baddeleyite (ZrO2), Ta_Zr-Sr_Zr pair, charge -1, atom: Sr with 7 O at 2.29 to 2.47 Å, part of the defect; HSE06 ΔSCF on r2SCAN geometries (remark: such values missed their lab check, which had only other elements); core-level Sr 3d binding-energy shift (relative to Sr on Zr's site at charge -2) 0.29 eV
hexagonal La2O3 (P-3m1, no. 164), Y_La-Sr_La pair, charge -1, atom: Sr with 7 O at 2.44 to 2.90 Å, part of the defect; HSE06 ΔSCF on r2SCAN geometries (remark: such values missed their lab check, which had only other elements); core-level Sr 3d binding-energy shift (relative to Sr on La's site at charge -1) 0.05 eV